Simulation summary

chalcopyrite silver aluminum sulfide (I$\bar{4}$2d, tetragonal), substitutional lutetium on the silver site, 1/8 substitution
functional: DFT (PBEsol)
substitution energy: 0.3 eV